Relaxed structures from a DFT study of these cases:
- a 2-atom Sn cluster on Ir(111)
- a single Sn adatom on Ir(111)
- a 3-atom Sn cluster on Ir(111)
- a 4-atom Sn cluster on Ir(111)
- a 5-atom Sn cluster on Ir(111)
- a 6-atom Sn cluster on Ir(111)

They can include metastable forms and reference structures, such as a clean host or a free molecule. Learned potentials proposed many of the starting structures, and made any amorphous part.

A slab (Ir64Sn6), relaxed in PBEsol with the first 32 atoms held:
70
Lattice="10.834 0 0 5.417 9.3825 0 0 0 25.0764" pbc="T T F"
Ir 1.355 0.782 1.998
Ir 4.063 0.782 1.998
Ir 6.772 0.782 1.998
Ir 9.48 0.782 1.998
Ir 2.708 3.127 1.998
Ir 5.417 3.127 1.998
Ir 8.125 3.127 1.998
Ir 10.834 3.127 1.998
Ir 4.063 5.473 1.998
Ir 6.772 5.473 1.998
Ir 9.48 5.473 1.998
Ir 12.188 5.473 1.998
Ir 5.417 7.819 1.998
Ir 8.125 7.819 1.998
Ir 10.834 7.819 1.998
Ir 13.542 7.819 1.998
Ir 2.708 1.564 4.21
Ir 5.417 1.564 4.21
Ir 8.125 1.564 4.21
Ir 10.834 1.564 4.21
Ir 4.063 3.909 4.21
Ir 6.772 3.909 4.21
Ir 9.48 3.909 4.21
Ir 12.189 3.909 4.21
Ir 5.417 6.255 4.21
Ir 8.125 6.255 4.21
Ir 10.834 6.255 4.21
Ir 13.542 6.255 4.21
Ir 6.772 8.601 4.21
Ir 9.48 8.601 4.21
Ir 12.188 8.601 4.21
Ir 14.897 8.601 4.21
Ir 2.707 0 6.4
Ir 5.423 0.003 6.387
Ir 1.354 2.34 6.409
Ir 4.058 2.343 6.407
Ir 6.762 2.347 6.381
Ir 9.491 2.352 6.387
Ir 2.72 4.698 6.367
Ir 5.424 4.692 6.392
Ir 8.122 4.688 6.402
Ir 10.829 4.694 6.409
Ir 4.067 7.042 6.392
Ir 6.781 7.043 6.413
Ir 9.479 7.035 6.4
Ir 12.184 7.034 6.407
Ir 13.539 9.374 6.381
Ir 16.247 9.381 6.402
Ir 4.053 5.467 8.546
Ir 1.357 0.79 8.61
Ir 4.057 0.785 8.605
Ir 6.786 0.79 8.579
Ir 9.44 0.794 8.567
Ir 5.415 3.144 8.56
Ir 8.116 3.087 8.567
Ir 10.834 3.127 8.575
Ir 2.715 3.163 8.591
Ir 6.746 5.453 8.646
Ir 9.488 5.471 8.61
Ir 12.223 5.461 8.591
Ir 5.386 7.807 8.646
Ir 8.14 7.827 8.589
Ir 10.834 7.812 8.605
Ir 13.556 7.808 8.56
Sn 5.551 0.077 10.829
Sn 2.712 1.715 10.834
Sn 10.966 6.181 10.834
Sn 6.899 7.111 10.847
Sn 10.594 0.263 10.857
Sn 8.231 4.352 10.857

A slab (Ir64Sn6), relaxed in RPBE with the first 32 atoms held:
70
Lattice="10.9924 0 0 5.4962 9.5197 0 0 0 25.4431" pbc="T T F"
Ir 1.375 0.794 2.027
Ir 4.122 0.794 2.027
Ir 6.871 0.794 2.027
Ir 9.619 0.794 2.027
Ir 2.748 3.173 2.027
Ir 5.496 3.173 2.027
Ir 8.244 3.173 2.027
Ir 10.992 3.173 2.027
Ir 4.122 5.553 2.027
Ir 6.871 5.553 2.027
Ir 9.619 5.553 2.027
Ir 12.367 5.553 2.027
Ir 5.496 7.933 2.027
Ir 8.244 7.933 2.027
Ir 10.992 7.933 2.027
Ir 13.74 7.933 2.027
Ir 2.748 1.586 4.272
Ir 5.496 1.586 4.272
Ir 8.244 1.586 4.272
Ir 10.992 1.586 4.272
Ir 4.122 3.966 4.272
Ir 6.871 3.966 4.272
Ir 9.619 3.966 4.272
Ir 12.367 3.966 4.272
Ir 5.496 6.347 4.272
Ir 8.244 6.347 4.272
Ir 10.992 6.347 4.272
Ir 13.74 6.347 4.272
Ir 6.871 8.727 4.272
Ir 9.619 8.727 4.272
Ir 12.367 8.727 4.272
Ir 15.115 8.727 4.272
Ir 8.229 0.002 6.499
Ir 10.988 0.002 6.483
Ir 1.378 2.374 6.469
Ir 4.119 2.385 6.481
Ir 6.869 2.382 6.496
Ir 9.621 2.37 6.471
Ir 2.753 4.764 6.484
Ir 5.499 4.758 6.499
Ir 8.241 4.752 6.493
Ir 10.99 4.771 6.479
Ir 12.377 7.145 6.496
Ir 15.107 7.14 6.483
Ir 6.872 7.15 6.466
Ir 9.626 7.151 6.5
Ir 8.254 9.517 6.496
Ir 10.989 9.518 6.492
Ir 1.346 0.801 8.674
Ir 4.122 0.801 8.742
Ir 6.85 0.804 8.706
Ir 9.666 0.811 8.724
Ir 2.715 3.174 8.708
Ir 5.502 3.187 8.746
Ir 8.269 3.177 8.722
Ir 10.996 3.17 8.66
Ir 9.618 5.527 8.685
Ir 12.358 5.495 8.709
Ir 4.128 5.575 8.684
Ir 6.859 5.585 8.717
Ir 5.51 7.926 8.665
Ir 8.209 7.915 8.727
Ir 10.986 7.929 8.734
Ir 13.777 7.936 8.784
Sn 8.294 0.347 10.957
Sn 3.995 2.522 10.998
Sn 6.997 4.073 10.977
Sn 12.444 6.841 10.95
Sn 9.496 8.684 10.969
Sn 11.767 8.852 13.034

A slab (Ir64Sn6), relaxed in PBEsol with the first 32 atoms held:
70
Lattice="10.834 0 0 5.417 9.3825 0 0 0 25.0764" pbc="T T F"
Ir 1.355 0.782 1.998
Ir 4.063 0.782 1.998
Ir 6.772 0.782 1.998
Ir 9.48 0.782 1.998
Ir 2.708 3.127 1.998
Ir 5.417 3.127 1.998
Ir 8.125 3.127 1.998
Ir 10.834 3.127 1.998
Ir 4.063 5.473 1.998
Ir 6.772 5.473 1.998
Ir 9.48 5.473 1.998
Ir 12.188 5.473 1.998
Ir 5.417 7.819 1.998
Ir 8.125 7.819 1.998
Ir 10.834 7.819 1.998
Ir 13.542 7.819 1.998
Ir 2.708 1.564 4.21
Ir 5.417 1.564 4.21
Ir 8.125 1.564 4.21
Ir 10.834 1.564 4.21
Ir 4.063 3.909 4.21
Ir 6.772 3.909 4.21
Ir 9.48 3.909 4.21
Ir 12.189 3.909 4.21
Ir 5.417 6.255 4.21
Ir 8.125 6.255 4.21
Ir 10.834 6.255 4.21
Ir 13.542 6.255 4.21
Ir 6.772 8.601 4.21
Ir 9.48 8.601 4.21
Ir 12.188 8.601 4.21
Ir 14.897 8.601 4.21
Ir 8.114 0.002 6.408
Ir 10.831 0.001 6.394
Ir 1.358 2.341 6.383
Ir 6.772 2.35 6.402
Ir 9.484 2.337 6.383
Ir 4.058 2.351 6.388
Ir 2.712 4.695 6.397
Ir 5.42 4.692 6.408
Ir 8.123 4.685 6.406
Ir 10.832 4.701 6.392
Ir 6.772 7.045 6.379
Ir 9.485 7.045 6.411
Ir 12.199 7.041 6.406
Ir 14.891 7.037 6.395
Ir 8.132 9.379 6.405
Ir 10.829 9.38 6.398
Ir 10.838 3.125 8.543
Ir 5.429 7.813 8.547
Ir 1.329 0.788 8.557
Ir 4.061 0.789 8.602
Ir 6.749 0.793 8.575
Ir 9.527 0.799 8.599
Ir 2.678 3.128 8.589
Ir 5.422 3.14 8.6
Ir 8.152 3.128 8.595
Ir 9.479 5.449 8.57
Ir 12.181 5.419 8.589
Ir 4.069 5.493 8.568
Ir 6.761 5.502 8.598
Ir 8.091 7.802 8.603
Ir 10.829 7.815 8.603
Ir 13.578 7.824 8.649
Sn 8.157 0.361 10.789
Sn 3.977 2.465 10.828
Sn 6.875 3.971 10.808
Sn 12.257 6.772 10.786
Sn 9.365 8.573 10.798
Sn 11.576 8.782 12.795
